Calculated properties

* Zn3In3As2PTe3 (Cm): r2SCAN enthalpy of formation -0.47 eV atom⁻¹
* calcium silver copper silicide (CaAgCuSi2) (I-4m2): r2SCAN enthalpy of formation -0.33 eV atom⁻¹
* Na2YSbO4 (P2/m): r2SCAN enthalpy of formation -2.17 eV atom⁻¹
* Sn4ZrS5Se5 (P3m1): r2SCAN+D3(BJ) enthalpy of formation -0.75 eV atom⁻¹
* BaCuSn intermetallic (P-6m2): PBEsol enthalpy of formation -0.38 eV atom⁻¹
* LaMg3 intermetallic (P63/mmc): PET-MAD-S 1.6 (machine-learned potential) enthalpy of formation -0.12 eV atom⁻¹ [measured: LaMg3 (Fm-3m): formation enthalpy -53.6 kJ/mol, or -0.139 eV/atom]
* FeRu3Ga12 intermetallic (Amm2): PET-OMat-S+D3(BJ) (machine-learned potential) enthalpy of formation -0.31 eV atom⁻¹
* NiPdAgIn intermetallic (Pmmm): r2SCAN enthalpy of formation -0.17 eV atom⁻¹
* ZrWMo2Si8 (P4/mmm): r2SCAN enthalpy of formation -0.40 eV atom⁻¹
* Hf2NbAl intermetallic (P4/mmm): r2SCAN enthalpy of formation -0.22 eV atom⁻¹
* BaSrH3Cl (C2/m): optB88-vdW (remark: doubtful: it includes the strain energy of another functional's geometry) enthalpy of formation -1.22 eV atom⁻¹
* Mn3Co4Pb (I4/mmm): LDA (remark: doubtful: it includes the strain energy of another functional's geometry) enthalpy of formation 0.28 eV atom⁻¹